DFT results

At the RPA@r2SCAN level, the copper silver phosphide CuAgP [F4̄3m, No. 216] shows a mixing enthalpy with respect to Fm3̄m Cu₂P and Fm3̄m Ag₂P of 68.49 meV/atom.